First-principles data

gaseous Os(OH)2⁺, doublet, cation of: dihydroxoosmium; PBE0-D3(BJ)//ωB97X-D3(BJ) (remark: a ground state's spin is unsure); electronic energy of the quartet relative to the doublet: -0.02 eV